According to DFT (r2SCAN), chlorine at the nitrogen position (Cl_N) (next to 6 Hf) in Hf3ZrCN2 [R3m, #160] (substituted fraction x = 1/8) has a DOS within ~0.4 eV of E_F of 0.398 states/eV per atom.
At the PET-OMat-S (machine-learned potential) level, BaRhPtIn2 [P4/nmm] shows a Hill-averaged shear modulus G_H of 18.46 GPa, a VRH-averaged elastic modulus E of 50.86 GPa, a C11 of 101.6 GPa, a C12 of 50.55 GPa, a C13 of 55.91 GPa and a C33 of 96.32 GPa.
At the PET-MAD-S 1.6 (machine-learned potential) level, hafnium at the scandium position (Hf_Sc) (site 2 of 3) in Sc8C5 [C2/m, #12] (substituted fraction x = 1/16) shows a substitutional energy of -0.4 eV.
According to r2SCAN+D3(BJ)+SOC, strontium at the yttrium position (Sr_Y) in BaYSe2F [P4/mmm, #123] (substituted fraction x = 1/8) (remark: doubtful: it includes the strain energy of another functional's geometry) has a substitutional energy of 2.5 eV.
At the HSEsol level, the ordered YSc0.5Al0.5N2 (010) surface [C2/m, #12] (4.9 Å thick) shows a theoretical E_g (direct) of 1.351 eV.
Experiment gives Ba5Nb4O15 (P-3m1) a band gap of 3.85 eV (layered perovskite). According to optB86b-vdW, Ba5Nb4O15 [P-3m1] has a theoretical largest energy gap near the Fermi level of 2.886 eV and a theoretical energy gap between occupied and unoccupied states of 2.886 eV.
According to rVV10, a 2D slab of HfSeH2 [R-3m, #166] (1 ML) has a theoretical E_g (direct) of 1.079 eV.
According to DFT (PBEsol), platinum at the palladium position (Pt_Pd) (site 2 of 2) in Pd2Al [Pnma, #62] (substituted fraction x = 1/16) has a DOS within ~0.4 eV of E_F of 0.357 states/eV per atom.
At the DFT-LDA level, a neutral Al-on-Zr antisite in Zr3Co2PdAl3 [P31m] (27-atom cell) shows a DOS within ~0.4 eV of E_F of 0.635 states/eV per atom.
At the DFT (r2SCAN) level, Ba8Au5Ag [I-4, #82] shows a DOS within ~0.4 eV of E_F of 0.792 states/eV per atom.
According to hybrid DFT (HSE06), dititanium carbide [I41/amd, #141] has a DOS within ~0.4 eV of E_F of 0.324 states/eV per atom.
At the DFT-LDA level, Ru substituting for Si in akimotoite (MgSiO3) [R-3] (1 in 14) shows a M_tot per cell of 1.999 Bohr magnetons and a largest atomic spin magnetic moment of 1.407 Bohr magnetons.
According to DFT (r2SCAN), Co3Ag3Cu [R3m, #160] has a volume per atom of 14 A^3/atom.
According to DFT (r2SCAN), a neutral In vacancy (next to 4 As) in In4NAs3 [P-4m2] (32-atom cell) has an avg. 1NN radial relaxation around the defect (+ outward, − inward) of -0.354 Å and a maximum host-atom displacement Δr_max of 0.363 Å.
According to hybrid DFT (HSE06), the ZrNi2Sn (11-20) surface [P63/mmc, #194] (10.6 Å thick) has a DOS within ~0.2 eV of E_F of 0.437 states/eV per atom.
At the DFT (r2SCAN) level, aluminum at the rhodium position (Al_Rh) in L12 TaRh3 [Pm-3m, #221] (x_Al = 16.7%) shows a DOS within ~0.4 eV of E_F of 0.490 states/eV per atom.
According to MS-PBEl, bromine at the oxygen position (Br_O) (3-fold site) in gadolinium niobate [C2/c, #15] (substituted fraction x = 1/16) has a M_tot per cell of 29 Bohr magnetons and a largest atomic spin magnetic moment of 6.830 Bohr magnetons.
According to DFT (PBEsol), a (100)-oriented slab of HfPtPd2 (film thickness ca. 10 Å, Miller indices {110} referred to the underlying tetragonal lattice) has a DOS within ~0.2 eV of E_F of 0.388 states/eV per atom.
At the HISS level, the ordered Mg0.5Cd0.5Te (100) surface [Pmn21, #31] (11.4 Å thick) shows a theoretical electronic band gap of 3.1 eV.
At the HISS level, the (100) surface of BaPt2GeBi [P21/m] (19.1 Å film) shows a work function φ of 3.7 eV.
At the DFT (r2SCAN) level, a neutral interstitial oxygen atom (O_i) in La2AgCu3As4 [P-4m2, #115] (cell size N_atoms = 30) shows a DOS within ~0.4 eV of E_F of 0.193 states/eV per atom.
According to hybrid DFT (HSE06), Au2Ag8In [C2/m, #12] (remark: doubtful: it includes the strain energy of another functional's geometry) has a formation enthalpy of -0.1 eV/atom.
According to hybrid DFT (HSE06), the Ti3Ir (110) surface [Fm-3m, #225] (6.6 Å thick) has a DOS within ~0.2 eV of E_F of 0.969 states/eV per atom.
According to HISS+SOC, Sc3Au2Al2Zn2 [Cm] has a theoretical electronic band gap of 0.0 eV.
According to MS0, aluminum diboride [P6/mmm, #191] has a DOS within ~0.4 eV of E_F of 0.104 states/eV per atom.
At the hybrid DFT (HSE06) level, the In2AuCoSb2 (11-20) surface [R-3m, #166] (8.9 Å thick) shows a DOS within ~0.2 eV of E_F of 0.366 states/eV per atom.
According to r2SCAN+rVV10+SOC, the La5YAg4 (101) surface [P4/mmm, #123] (11.0 Å thick) has a work function φ of 3.4 eV.
At the r2SCAN+D3(BJ) level, iodine at the sulfur position (I_S) (site 3 of 6) in HfTaSnS6 [P3m1, #156] (substituted fraction x = 1/24) shows a DOS within ~0.4 eV of E_F of 0.321 states/eV per atom.
At the DFT (PBEsol) level, the Cs2NaTiF6 (110) surface [Fm-3m, #225] (9.3 Å thick) shows a largest atomic spin magnetic moment of 0.865 Bohr magnetons.
At the DFT (PBEsol) level, the Fe4PdNi5 (110) surface [Pmmm, #47] (6.1 Å thick) shows a work function φ of 5.1 eV.
According to PET-OMat-S (machine-learned potential), the CaIr2O6 (10-11) surface [P-31m, #162] (13.2 Å thick) has a specific surface energy of 0.8 J/m2.
At the PBEsol+SOC level, YFeGe [I4/mmm] shows a DOS within ~0.2 eV of E_F of 0.500 states/eV per atom, a largest atomic spin magnetic moment of 0.333 Bohr magnetons and a largest orbital moment magnitude on any atom of 0.018 Bohr magnetons.